Computed values

crystal; space group; system; theory; vacuum work function [eV]
W3Ge2Si4(100) surface; Fmm2; 9.2-Å-thick slab; r²SCAN; 4.4
MnP-type palladium monogermanide(001) surface; -; 12.7-Å-thick slab; PBEsol; 4.5